Calculated properties

crystal & space group & system & functional & γ$_{surf}$ [J/m^2] \\
\hline
cadmium selenide (CdSe) & P6$_3$mc & (11-20) surface & DFT-r2SCAN & 0.36 \\